PET-MAD corrected by r2SCAN+U, by classical dynamics run on Sr₆Ni₄Ga₂O₁₇ (P1̄, No. 2), element: O, temperature: 1200, vacancies: 0 finished: log10 of O's tracer diffusion coefficient (or its upper limit) at 1200 K in the perfect crystal, in dynamics under a potential corrected by DFT = -5.98 cm²/s, log10 of O's ionic conductivity (or its upper limit) at 1200 K in the perfect crystal, in dynamics under a potential corrected by DFT = -0.11 S/cm, activation energy of O's diffusion in the perfect crystal, in dynamics under a potential corrected by DFT = 0.16 eV